{"formula": "gas-phase reaction SiCl3(CH2CH2CH3) + Si(NH2)3 → SiCl2(CH2CH2CH3) + SiCl(NH2)3", "case": "second reactant: a molecular model of a K centre, which is a threefold Si with an unpaired electron; surface modeled: silicon nitride", "xc": "PW6B95-D3(BJ)//ωB97X-D3(BJ)", "remark": "not checked against measurements", "298 K reaction enthalpy [kJ mol⁻¹]": -32.0}